{"formula": "InSbSe3", "sg": "No. 11", "xc": "Boltzmann equation in r2SCAN+rVV10", "share of the lattice thermal conductivity that is tunnelling between modes at 300 K by the Boltzmann equation in r2SCAN [%]": 26.99, "ratio of the best direction's lattice thermal conductivity to the worst's at 300 K by the Boltzmann equation in r2SCAN": 2.12, "lattice thermal conductivity in its worst direction at 300 K by the Boltzmann equation in r2SCAN [W/(m K)]": 0.64, "mean width of the phonons, as a share of their frequency, at 300 K by the Boltzmann equation in r2SCAN [%]": 6.58, "mean lattice thermal conductivity at 300 K by the Boltzmann equation in r2SCAN [W/(m K)]": 1.03}
{"formula": "HgBeS2", "sg": "No. 122", "xc": "r2SCAN", "shear modulus [GPa]": 35, "Young's modulus [GPa]": 91}
{"formula": "Cu (copper)", "sg": "No. 225", "case": "(111) surface plane", "lab value": "work function = 4.9 eV (single crystal, (111) face, photoemission)", "xc": "r2SCAN", "work function [eV]": 4.87}
{"formula": "layered perovskite distrontium ruthenate", "sg": "No. 139", "lab value": "density = 5.911 g/cm³ (K2NiF4 type)", "xc": "revTPSS", "density [g/cm³]": 5.92, "states at Fermi level [per eV per atom]": 0.34}
{"formula": "Sc3S4", "sg": "No. 65", "xc": "r2SCAN", "product of λ and the phonons' mean square energy in r2SCAN, with any correction for spin-orbit coupling [meV²]": 191, "logarithmic mean energy of the phonons that couple [meV]": 26.3}
{"formula": "SrLa4Al4TiO15", "sg": "No. 51", "xc": "r2SCAN", "net magnetic moment [μB/atom]": 0.00}
{"formula": "Cd3Zn2TeSe4", "sg": "No. 44", "xc": "r2SCAN+rVV10", "density [g/cm³]": 5.64, "energy above competing phases [meV/atom]": 29, "cohesive energy [eV/atom]": 2.76}
{"formula": "Mg2As2O7 (magnesium pyroarsenate)", "sg": "No. 5", "xc": "HSE06, with r2SCAN's spin-orbit correction", "computed band gap in the photodiode [eV]": 5.52}
{"formula": "MgZr3N", "sg": "No. 221", "xc": "r2SCAN", "bulk modulus [GPa]": 133}
{"formula": "HgGe(PO4)2", "sg": "No. 12", "xc": "HSE06, of the electrons alone, at long wavelengths", "birefringence": 0.121, "refractive index": 1.681}
{"formula": "CaCoSi2O6", "sg": "C2/c", "xc": "derived from displacements and Berry phases for the dielectric response (r2SCAN+U)", "lowest polar vibration [cm⁻¹]": 121}
{"formula": "Ag2CdSiS4", "sg": "No. 121", "xc": "r2SCAN", "bulk modulus [GPa]": 64}
{"formula": "α-gallium germanium telluride", "xc": "r2SCAN+rVV10", "net magnetic moment [μB/atom]": 0.00}
{"formula": "Sc2GeSe", "sg": "R-3m", "case": "(10-17) surface", "xc": "r2SCAN", "surface energy [J/m2]": 0.92}
{"formula": "rock-salt TiC", "sg": "Fm-3m", "xc": "Meep, on r2SCAN+rVV10", "wire-grid extinction ratio at 193 nm [dB]": 20.0, "wire-grid transmittance at 193 nm [%]": 31}
{"formula": "Ta3MnFe8(01-18) slab", "sg": "No. 160", "xc": "r2SCAN", "surface energy [J/m2]": 2.83}